* silver subfluoride (Ag₂F), under uniaxial strain of +2% in the [1-100] direction, other dimensions fixed: PBEsol mean distance to the closest neighbouring atom 2.459 Å, d_min(F–first shell) 2.459 Å, largest F–ligand distance in the first coordination shell 2.484 Å
* SnCdSSe (space group R3m, no. 160), lattice parameters set to PbSnSSe values: PBEsol hole effective mass mh* harmonically averaged over directions 0.403 m_0
* AlGaInP₃ (space group P3m1, no. 156): PBEsol lattice parameter along the a axis 3.952 Å, c-axis lattice parameter 9.725 Å, ρ_calc 3.844 g/cm3, mean distance to the closest neighbouring atom 2.387 Å
* MoGeC₂ (space group R3m, no. 160), lattice parameters set to MoSiC₂ values: PBEsol ρ0λ within the basal plane 14.58 10⁻¹⁶ Ω m², ρλ along the c-axis 42.58 10⁻¹⁶ Ω m²